First-principles data

According to r²SCAN+rVV10, amorphous Si61Sr20Al19 oxide (remark: a learned potential made the glass) has a dens. of 2.85 g/cc. At the r²SCAN+rVV10 level, melt-quenched amorphous Hf₀.₅Mg₀.₅O₁.₅ (remark: a learned potential made the glass; this method failed its lab check; its conductivities tend to be low) shows a thermal conductivity (Allen-Feldman, 100 K) of 0.405 W m-1 K-1, a thermal conductivity (Allen-Feldman, 150 K) of 0.587 W m-1 K-1, a thermal conductivity (Allen-Feldman, 200 K) of 0.724 W m-1 K-1, a thermal conductivity (Allen-Feldman, 250 K) of 0.822 W m-1 K-1, a thermal conductivity (Allen-Feldman, 400 K) of 0.975 W m-1 K-1 and a thermal conductivity (Allen-Feldman, 500 K) of 1.02 W m-1 K-1. At the hybrid DFT (HSE06) level, Mg_Al in melt-quenched amorphous Al–N (50 at.% Al and 50 at.% N) (avg. over sites) (remark: this method missed its lab check in oxides; a learned potential made the glass; only 3 of 6 sites gave a value) shows a vertical trap level above the valence band edge for q = 0 → -1 of 2.05 eV and a vertical charge transition level below the CBM, charge 0 to -1 of 1.47 eV. According to hybrid DFT (HSE06), Nᵢ in melt-quenched amorphous La–Si–O (18.2 at.% La, 18.2 at.% Si and 63.6 at.% O) (remark: this method failed its lab check; a learned potential made the glass) has a SD of the (-1/-3) level above EV over sites of 0.56 eV and a SD of the (0/-3) level above EV over sites of 0.39 eV. At the a learned potential level, amorphous Si20Te80 shows a ρ_mass of 4.861 g/cc, a number density of 27.181 atoms/nm³ and an average coordination number of 2.525. According to r²SCAN+rVV10, melt-quenched amorphous In₀.₈₂W₀.₁₈O₁.₇₇ (remark: a learned potential made the glass; this method failed its lab check; its conductivities tend to be low) has a thermal conductivity at 300 K from Allen-Feldman theory of 0.727 W m-1 K-1 and a thermal diffusivity (300 K) of 0.299 mm²/s. According to r²SCAN+rVV10, amorphous Ti80Nb12Pb8 oxide (remark: a learned potential made the glass) has a dens. of 4.52 g/cc. At the r²SCAN with HSE06's shift level, melt-quenched amorphous AlHfOxNy (Al:Hf = 56:44, O:N = 70:30) (remark: a learned potential made the glass) shows a computed Tauc optical gap of 4.038 eV and a refractive index (633 nm) of 2.077.